{"formula": "SiMe3Cl adsorbed on chlorinated monoclinic HfO2(-111), with 2.3 terminal Cl and 6.9 bridging Cl per nm²", "case": "undissociated, 0.76 molecules/nm²", "xc": "RPA@PBEsol//r²SCAN+rVV10", "remark": "not checked against measurements", "adsorption energy E_ads (negative = exothermic) [eV]": -0.33}
{"formula": "aqueous species Fe(C6H4O2)(H2O)4⁺", "case": "octahedral, sextet, ligand bound by 2 phenolic O; ligand, in any protonation state: catecholate", "xc": "ωB97M-V/SMD//B3LYP-D4 with 12 explicit outer waters", "remark": "a ligand is largely a radical, so the oxidation state is only formal", "total charge on the outer waters from IAO population analysis [e]": 0.28}
{"formula": "a free-standing (100) film of 6 cation layers cut from monoclinic (P21/c) ZrO2", "case": "with 2 × (O replaced by 2 F) on each face per 28 Å² cell", "xc": "r²SCAN+rVV10", "remark": "not checked against measurements; the k-mesh can miss a band edge", "average ionization potential of the two surfaces [eV]": 7.47, "χ (mean of both faces) [eV]": 3.41, "computed band gap Eg (counting any surface states) [eV]": 4.06}
{"formula": "otherwise adsorbate-free Si(001) 2×1 surface with one Ge atom in the subsurface directly under the adsorption site", "case": "reaction PH2* → PH* + H* (decomposition of an adsorbed fragment; the group's H moves to a surface Si atom that is two bonds from its site, and its P atom bonds to a surface Si atom that is bonded to its site) at the two atoms of one dimer (Si-PH2 and Si-H), in-plane supercell area 2.36 nm²", "xc": "rev-vdW-DF2//r²SCAN+rVV10", "remark": "not checked against measurements; a bare dimer is flat rather than buckled in some state", "E_rxn [eV]": 0.11, "ΔEr to the product at the lowest-energy site found [eV]": -0.62}
{"formula": "interstitial H near the interface of SiO2 on Si(111)", "case": "0.1 Å into the amorphous SiO2 from interface 2, bonded to 2 Si at charge +1, bonded to 1 Si at charge -1", "xc": "HSE", "remark": "one site in one model; this method missed its lab check", "effective correlation energy U (negative for negative-U behavior), charge state 0 [eV]": -0.07}
{"formula": "isolated neutral Zn–Mo atom pair", "case": "head-on approach along the lowest potential curve found, at the stated c.m. energy", "xc": "scalar-relativistic r²SCAN", "remark": "not checked against measurements", "minimum interatomic separation R_min in a collision at 1 eV [Å]": 2.110, "minimum interatomic separation R_min in a collision at 3 eV [Å]": 1.917, "minimum interatomic separation R_min in a collision at 10 eV [Å]": 1.630, "minimum interatomic separation R_min in a collision at 30 eV [Å]": 1.351, "minimum interatomic separation R_min in a collision at 100 eV [Å]": 1.065, "minimum interatomic separation R_min in a collision at 300 eV [Å]": 0.825}
{"formula": "gas-phase ion-pair formation e⁻ + tBuNHNH2 → CH3C(CH2)(CH3)NHNH2⁺ (rearranged) + H⁻ + e⁻", "case": "parent molecule: tert-butylhydrazine", "xc": "CCSD(T)//ωB97X-D3(BJ)", "remark": "not checked against measurements", "thermodynamic threshold energy at 0 K [eV]": 8.38}
{"formula": "tetragonal (P42/nmc) HfO2 with Sr on 6.25% of the cation sites and compensating vacancies on 3.12% of the O sites", "case": "clamped to the polar phase's (001) plane at 0% biaxial strain, in its own lowest orientation, one quasi-random Hf30Sr2O62 cell", "xc": "GGA-PBEsol", "remark": "not checked against measurements; the tetragonal cell is distorted, and is tetragonal only on average", "ε∞ (mean)": 5.01}
{"formula": "α-cristobalite SiO2(101) surface with 4.9 single silanol groups per nm²", "case": "surface O atom (bonded to H and Si, and to Ir of the adsorbate; level with the adsorbate-free surface's top heavy atom) beside the adsorbed product of the step O-H* + Ir(EtCp)(cod) → O-Ir(cod)* + EtCpH (cod = 1,5-cyclooctadiene), at a coverage of 0.61/nm²", "xc": "r²SCAN+rVV10", "remark": "the product may have lower forms", "length of the O–H bond [Å]": 0.96, "length of the O–Si bond [Å]": 1.67, "O–Ir bond length to the adsorbate [Å]": 2.24}
{"formula": "electron-impact cracking of CF3CH=CHF gas to F⁺ + CF3CHCH + 2e⁻", "case": "parent molecule: (E)-1,3,3,3-tetrafluoropropene", "xc": "B2GP-PLYP-D3(BJ)//ωB97X-D3(BJ)", "remark": "this method's mean absolute error is over its lab check's limit", "thermodynamic threshold energy at 0 K [eV]": 22.65}
{"formula": "the reaction Ru(C6H6)(chd)* → Ru(cyclo[CCHCHCHCHCH])(chd)* + H* on Ru(10-15)", "case": "chd: 1,3-cyclohexadiene", "xc": "optB88-vdW//rev-vdW-DF2", "remark": "the same calculation in rev-vdW-DF2 missed its lab check", "activation energy from the adsorbed reactant [eV]": 0.28, "TS energy vs. gas-phase reactant [eV]": -3.51}
{"formula": "amorphous In-Ga-Zn oxide (In:Ga:Zn = 5:1:3)", "case": "Zn atom (bonded to 4 O; to 5 O without the defect; 2.50 Å from the defect) at an O vacancy (charge +2; the missing O was bonded to 2 In and 2 Zn; nearest metals In at 2.4 Å, Zn at 2.5 Å, Zn at 2.5 Å, In at 2.7 Å and Zn at 3.0 Å)", "xc": "LAK on r²SCAN geometries", "remark": "such values missed their lab check; a learned potential made the glass", "⁶⁷Zn NQCC (C_Q) [MHz]": 38.1}
{"formula": "vacancy-compensated Ba-doped ZrO2 (monoclinic, P21/c) with 3.12% Ba on cation sites and 1.56% vacancies on O sites", "case": "coherent with the (001) plane of the polar phase at -1% biaxial strain, in its own most stable orientation, one SQS supercell (Zr31BaO63)", "xc": "DFT-LDA", "remark": "not checked against measurements", "energy difference from the polar Pca2_1 film, E − E_film(Pca2_1) [meV per formula unit]": -16.4}
{"formula": "isolated neutral La–Ta atom pair", "case": "interaction energy as a fraction of the bare internuclear repulsion, lowest state identified", "xc": "scalar-relativistic r²SCAN", "remark": "not checked against measurements; r2SCAN's free La atom has a configuration that isn't the lowest in CCSD(T); lacks spin-orbit coupling, which matters here", "screening function at r = 1.8 Å": 0.000129, "screening function at r = 2 Å": -3e-05, "screening function at r = 2.2 Å": -0.000107}
{"formula": "bare tungsten(110)", "case": "reaction Hf(NMe2)4 → C8H23HfN4* + H* (by C-H scission; Hf(NMe2)4 = tetrakis(dimethylamido)hafnium) at a full inhibitor layer of 1,2,4-triazole (bound by triazole → C2H3N3*; 2.7 per nm²), in-plane cell area 1.48 nm²", "xc": "r²SCAN+rVV10", "TS bond length of the reacting C–H pair [Å]": 1.66, "TS bond length of the reacting H–W pair [Å]": 2.96, "TS bond length of the reacting C–W pair [Å]": 3.12}
{"formula": "a-Al2O3 (7.2 OH/nm²)", "case": "reaction O-H* + Ru(C6H6)(chd) → O-Ru(C6H6)(chd·H)* (Ru(C6H6)(chd) = (benzene)(1,3-cyclohexadiene)ruthenium), in-plane cell area 1.11 nm²", "xc": "optB88-vdW//r²SCAN+rVV10", "remark": "r2SCAN+rVV10 missed its lab check on barriers; a lower path may exist; one patch of a glass that a learned potential made; other bonds change too; the slab has a lower form", "ΔETS (vs. separated reactants) [eV]": -0.28}
{"formula": "ruthenium aluminide", "sg": "Pm-3m", "case": "under uniaxial tension along [111], all other stress components relaxed", "xc": "r²SCAN", "remark": "run without spin, though a magnetic state lies lower at the highest stress; past the first instability in r2SCAN", "E_strain at tensile strain ε = 15% [meV per atom]": 187.7, "E_strain at tensile strain ε = 17.5% [meV per atom]": 234.5, "E_strain at tensile strain ε = 20% [meV per atom]": 280.8, "E_strain at tensile strain ε = 22.5% [meV per atom]": 326.1, "E_strain at tensile strain ε = 25% [meV per atom]": 370.8, "E_strain at tensile strain ε = 27.5% [meV per atom]": 415.1}
{"formula": "reduced-density amorphous InGaZnO4 (ρ = 4.75 g cm⁻³)", "case": "O atom (of a hydroxyl; neighbours Zn at 2.00 Å (which has 3 O), In at 2.20 Å (5 O), In at 2.36 Å (6 O); H at 0.966 Å; 0.97 Å from the defect) at interstitial H (charge -1; as a hydroxyl; nearest metals Zn at 2.4 Å, In at 2.7 Å, In at 2.8 Å, Zn at 2.9 Å and In at 2.9 Å)", "xc": "LAK ΔSCF on r²SCAN geometries", "remark": "a learned potential made the glass; metals trap two of the electrons, and in HSE06 such forms are almost never as stable as charge +1; includes a lasting rearrangement of the glass; without the cell's charged background, about 0.2 eV higher per unit of positive charge", "O 1s core-level binding energy shift relative to the O average in the defect-free film [eV]": 1.37}
{"formula": "Si", "sg": "Fd-3m", "case": "ordered alloy with As on 1 of 32 Si sites, neutral Si31As cell of symmetry I-43m", "xc": "RPBE", "average cell edge a reduced to the host unit cell [Å]": 5.499}
{"formula": "gas-phase reaction Si(NEtMe)(OMe)3 → Si(NEtMe)(OMe)2 + OMe", "xc": "r²SCAN-D4//PBE0-D3(BJ)", "remark": "not checked against measurements", "reaction enthalpy for bond cleavage at 298 K [kJ mol⁻¹]": 473.5}
{"formula": "gaseous SiH4", "case": "name: silane", "xc": "CCSD(T)//ωB97X-D3(BJ)", "IE_v [eV]": 12.81}
{"formula": "outward hopping of O atoms at the NiSi(111) surface with Ni/Si termination", "case": "axes b < a < c, 1.3 O atoms/nm², from its most stable site 2.15 to 4.3 Å deep to that up to 2.15 Å deep", "xc": "BEEF-vdW + harmonic transition-state theory on rescaled rev-vdW-DF2 geometries and vibrations", "remark": "not checked against measurements; a lower minimum on the inner side makes the barrier from there higher; rough, as the saddle is mainly a motion of other atoms; the saddle leads to a state with a displaced host atom", "log10 k (k in s⁻¹) at 200 °C": 6.0, "log10 k (k in s⁻¹) at 300 °C": 7.2, "log10 k (k in s⁻¹) at 400 °C": 8.1}
{"formula": "CF adsorbed on the clean Cu(111) surface", "case": "undissociated, 1.14 molecules/nm²", "xc": "rev-vdW-DF2", "shortest C(adsorbate)-Cu(surface) bond length [Å]": 1.92}
{"formula": "the gas-phase reaction AlMe3(NH3) → AlMe3 + NH3", "xc": "a collision-limit estimate on CCSD(T)//PBE0-D3(BJ)", "remark": "not checked against measurements", "upper-bound log10 k(p→∞) at 200 °C, with k in s⁻¹": 6.8, "upper-bound log10 k(p→∞) at 300 °C, with k in s⁻¹": 8.6, "upper-bound log10 k(p→∞) at 400 °C, with k in s⁻¹": 9.8}